* ordered PbS0.25Se0.5Te0.25 in P4/mmm, #123, +1% (001) biaxial strain, out-of-plane dimension fixed: PBEsol energy relative to the unstrained cell 2.315 meV/atom, mean in-plane stress, positive in tension 1.268 GPa
* AlBAsSb in Pmm2, #25, [001] axis strained uniaxially by +4.5%: PET-OMat-S (machine-learned potential) energy relative to the unstrained cell 12.19 meV/atom, uniaxial stress, positive in tension 4.072 GPa
* In4GaAlP6 in P3m1: PBEsol (remark: without LO-TO splitting) highest zone-center phonon 432 cm⁻¹
* GaAl5P5Sb in P3m1, #156: PET-OMat-S (machine-learned potential) volume 22.2 Å³ per atom